Relaxed structures from a DFT study of Li on Zn's site next to a vacancy of Zn in ZnSe (F-43m)

They can include metastable forms, forms that only their symmetry keeps from distorting, and reference structures, such as a clean host or a free molecule. Many lattices were held, and may come from another functional. Learned potentials proposed many of the starting structures, and made any amorphous part.

A supercell with the defect (1 Li, 32 Se and 30 Zn atoms, charge -1), relaxed in r2SCAN:
63
Lattice="0 11.333 0 -11.333 0 0 0 0 11.333" pbc="T T T"
Zn -2.783 8.495 0.069
Zn -8.425 8.598 0.1
Se -9.838 0.842 0.847
Se -1.384 9.97 1.347
Se -4.219 1.444 1.439
Se -7.16 4.186 1.391
Se -1.416 4.26 1.363
Se -4.267 7.031 1.411
Se -9.909 7.136 1.42
Se -6.878 9.87 1.462
Zn -8.465 11.221 2.702
Zn -5.693 2.815 2.824
Zn -8.512 5.686 2.792
Zn -2.836 5.666 2.827
Zn -0.115 8.55 2.794
Zn -2.822 11.232 2.77
Zn -5.572 8.426 2.917
Zn -0.324 3.113 3.117
Se -7.168 1.394 4.186
Se -4.263 4.238 4.232
Se -9.907 9.908 4.205
Se -1.423 1.363 4.259
Se -9.904 4.267 4.265
Se -7.09 7.062 4.257
Se -1.43 7.08 4.265
Se -4.253 9.928 4.302
Zn -8.521 2.787 5.697
Zn -2.841 2.825 5.667
Zn -11.326 5.728 5.728
Zn -5.654 5.67 5.674
Zn -8.546 8.471 5.672
Zn -2.799 8.544 5.719
Zn -11.289 11.298 5.695
Zn -5.749 11.327 5.661
Se -4.28 1.417 7.024
Se -9.922 1.418 7.138
Se -7.098 4.263 7.061
Se -1.434 4.27 7.07
Se -9.931 7.128 7.136
Se -4.251 7.098 7.094
Se -7.15 9.921 7.124
Se -1.408 9.969 7.088
Zn -5.582 2.917 8.425
Zn -2.8 0.069 8.492
Zn -8.548 5.665 8.487
Zn -2.798 5.717 8.545
Zn -5.67 8.514 8.52
Zn -8.431 0.092 8.601
Zn -0.124 2.796 8.551
Li -0.063 8.575 8.573
Se -6.883 1.463 9.865
Se -9.91 4.199 9.91
Se -4.26 4.308 9.918
Se -7.149 7.126 9.922
Se -4.196 9.893 9.89
Se -1.409 1.359 9.958
Se -1.4 7.083 9.965
Se -9.788 10.448 10.457
Zn -8.463 2.697 11.23
Zn -2.832 2.779 11.234
Zn -11.284 5.694 11.305
Zn -5.743 5.661 11.331
Zn -5.546 11.323 11.321

A supercell with the defect (1 Li, 32 Se and 30 Zn atoms, charge -1), relaxed in HSE06:
63
Lattice="0 11.333 0 -11.333 0 0 0 0 11.333" pbc="T T T"
Zn -2.772 8.494 0.06
Zn -8.427 8.59 0.106
Se -9.847 0.824 0.829
Se -1.368 9.975 1.331
Se -4.219 1.439 1.435
Se -7.166 4.182 1.387
Se -1.421 4.262 1.36
Se -4.268 7.036 1.403
Se -9.918 7.134 1.421
Se -6.879 9.87 1.462
Zn -8.473 11.212 2.7
Zn -5.697 2.811 2.816
Zn -8.515 5.689 2.789
Zn -2.844 5.666 2.821
Zn -0.123 8.55 2.796
Zn -2.812 11.228 2.758
Zn -5.57 8.426 2.919
Zn -0.331 3.129 3.132
Se -7.172 1.39 4.181
Se -4.268 4.235 4.229
Se -9.914 9.905 4.207
Se -1.426 1.36 4.26
Se -9.903 4.276 4.274
Se -7.096 7.064 4.26
Se -1.434 7.072 4.265
Se -4.242 9.927 4.299
Zn -8.522 2.784 5.694
Zn -2.849 2.822 5.665
Zn -11.323 5.738 5.742
Zn -5.655 5.671 5.673
Zn -8.553 8.47 5.679
Zn -2.793 8.541 5.723
Zn -11.295 11.295 5.7
Zn -5.745 11.324 5.654
Se -4.279 1.41 7.027
Se -9.925 1.416 7.137
Se -7.101 4.262 7.06
Se -1.437 4.266 7.068
Se -4.253 7.097 7.093
Se -7.149 9.921 7.122
Se -1.392 9.949 7.104
Se -9.946 7.147 7.158
Zn -5.58 2.918 8.425
Zn -2.79 0.062 8.489
Zn -8.553 5.668 8.482
Zn -2.793 5.721 8.541
Zn -5.673 8.515 8.521
Zn -8.429 0.096 8.595
Zn -0.128 2.793 8.552
Li -0.021 8.625 8.621
Se -6.883 1.462 9.866
Se -9.916 4.199 9.907
Se -4.251 4.306 9.918
Se -7.151 7.123 9.922
Se -1.383 7.1 9.943
Se -4.194 9.89 9.887
Se -1.394 1.343 9.966
Se -9.782 10.456 10.464
Zn -8.47 2.695 11.221
Zn -2.824 2.768 11.23
Zn -11.29 5.698 11.299
Zn -5.741 5.656 11.328
Zn -5.546 11.317 11.316

A supercell with the defect (1 Li, 32 Se and 30 Zn atoms, charge -1), relaxed in PBEsol:
63
Lattice="0 11.333 0 -11.333 0 0 0 0 11.333" pbc="T T T"
Zn -2.776 8.493 0.071
Zn -8.422 8.596 0.101
Se -9.838 0.838 0.849
Se -1.363 9.981 1.33
Se -4.217 1.44 1.435
Se -7.16 4.187 1.39
Se -1.423 4.263 1.36
Se -4.264 7.036 1.407
Se -9.913 7.138 1.42
Se -6.877 9.871 1.462
Zn -8.467 11.218 2.701
Zn -5.696 2.811 2.818
Zn -8.515 5.69 2.792
Zn -2.84 5.665 2.827
Zn -0.118 8.551 2.797
Zn -2.813 11.228 2.763
Zn -5.569 8.427 2.914
Zn -0.339 3.13 3.135
Se -7.168 1.393 4.185
Se -4.267 4.238 4.229
Se -9.91 9.906 4.208
Se -1.432 1.362 4.264
Se -9.904 4.274 4.271
Se -7.088 7.065 4.256
Se -1.433 7.081 4.265
Se -4.247 9.93 4.295
Zn -8.527 2.783 5.698
Zn -2.849 2.828 5.667
Zn -11.328 5.727 5.729
Zn -5.654 5.672 5.675
Zn -8.544 8.47 5.673
Zn -2.803 8.543 5.717
Zn -11.293 11.3 5.696
Zn -5.746 11.327 5.657
Se -4.284 1.418 7.026
Se -9.925 1.413 7.143
Se -7.099 4.26 7.058
Se -1.437 4.269 7.071
Se -9.93 7.124 7.135
Se -4.252 7.1 7.095
Se -7.145 9.92 7.122
Se -1.415 9.97 7.088
Zn -5.59 2.914 8.427
Zn -2.803 0.078 8.489
Zn -8.546 5.661 8.485
Zn -2.802 5.714 8.543
Zn -5.669 8.518 8.525
Zn -8.428 0.084 8.604
Zn -0.126 2.796 8.551
Li -0.052 8.586 8.574
Se -6.885 1.46 9.868
Se -9.912 4.198 9.908
Se -4.261 4.305 9.916
Se -7.147 7.124 9.92
Se -4.188 9.894 9.891
Se -1.397 1.347 9.968
Se -1.4 7.082 9.961
Se -9.78 10.44 10.457
Zn -8.465 2.693 11.232
Zn -2.832 2.776 11.228
Zn -11.285 5.693 11.306
Zn -5.741 5.659 11.332
Zn -5.546 11.319 11.318

A supercell with the defect (1 Li, 32 Se and 30 Zn atoms, charge -1), relaxed in RPBE:
63
Lattice="0 11.333 0 -11.333 0 0 0 0 11.333" pbc="T T T"
Zn -2.763 8.488 0.056
Zn -8.434 8.592 0.096
Se -9.921 0.834 0.849
Se -1.401 4.248 1.341
Se -1.343 10.007 1.287
Se -4.218 1.442 1.437
Se -7.175 4.177 1.39
Se -4.257 7.032 1.398
Se -9.922 7.14 1.423
Se -6.885 9.875 1.463
Zn -8.5 11.23 2.686
Zn -2.806 11.218 2.744
Zn -5.699 2.811 2.821
Zn -8.516 5.692 2.791
Zn -2.822 5.65 2.811
Zn -0.136 8.564 2.786
Zn -5.565 8.423 2.921
Zn -0.293 3.097 3.102
Se -1.412 1.343 4.248
Se -7.183 1.39 4.175
Se -4.259 4.234 4.223
Se -9.913 9.901 4.205
Se -9.899 4.281 4.28
Se -7.095 7.065 4.265
Se -1.428 7.076 4.259
Se -4.232 9.931 4.298
Zn -5.754 11.325 5.649
Zn -8.526 2.781 5.7
Zn -2.833 2.815 5.652
Zn -5.647 5.666 5.671
Zn -8.56 8.463 5.686
Zn -2.785 8.54 5.728
Zn -11.289 11.286 5.706
Zn -11.313 5.751 5.753
Se -4.278 1.411 7.022
Se -9.929 1.415 7.147
Se -7.103 4.266 7.06
Se -1.432 4.264 7.067
Se -4.25 7.097 7.093
Se -7.151 9.92 7.122
Se -1.377 9.935 7.122
Se -9.97 7.184 7.195
Zn -5.581 2.922 8.428
Zn -2.791 0.065 8.483
Zn -8.563 5.673 8.478
Zn -2.78 5.73 8.541
Zn -5.672 8.513 8.521
Zn -8.441 0.078 8.605
Zn -0.141 2.786 8.563
Li -11.312 8.71 8.687
Se -6.894 1.463 9.873
Se -9.916 4.194 9.905
Se -4.239 4.31 9.919
Se -7.152 7.121 9.92
Se -1.355 7.127 9.918
Se -4.189 9.888 9.885
Se -1.372 1.302 9.992
Se -9.824 10.423 10.441
Zn -8.5 2.676 11.249
Zn -2.819 2.756 11.22
Zn -5.747 5.648 11.331
Zn -11.283 5.707 11.288
Zn -5.548 11.317 11.315
